Computed values

We ran optB88-vdW//rev-vdW-DF2 on the reaction Al(acac)Cl* → AlCl* + acac* on Al-terminated Ni2Al3(10-11) (acac: acetylacetonate) (remark: the same calculation in rev-vdW-DF2 missed its lab check; no saddle was found on the path) and found that its energy of the proposed path's top above the adsorbed reactant is 1.16 eV.

When copper substituting for gallium near the interface of amorphous Al2O3 on amorphous InGa3Zn2O8 (within a-InGa3Zn2O8, 0.4 Å beyond interface 1, first shell of 4 O) is calculated with HISS (remark: one site in one model; a metastable level in HSE06; includes a wider rearrangement of the stack; not converged with the cell's size; its depth differs with its charge), the transition level above valence band of amorphous InGa3Zn2O8 (+3/0) is 1.46 eV and the transition level above valence band of amorphous InGa3Zn2O8 (+2/+1) is 2.02 eV.

When an isolated Ag adatom at the A-type step (square microfacet) of Hf(0001) is calculated with r2SCAN+rVV10 (remark: the slab's magnetism may be an artefact), the energy at the step's foot relative to the terrace is -0.452 eV.

When gaseous Si(CF3) (name: (trifluoromethyl)silicon) is calculated with binary-encounter-Bethe (BEB) theory on G0W0 levels//ωB97X-D3(BJ) (remark: not checked against measurements), the total electron-impact ionization cross section at 70 eV is 8.18 Å², the total electron-impact ionization cross section at 100 eV is 8.34 Å², the total electron-impact ionization cross section at 200 eV is 7.16 Å², the total electron-impact ionization cross section at 500 eV is 4.53 Å² and the total electron-impact ionization cross section at 1000 eV is 2.84 Å².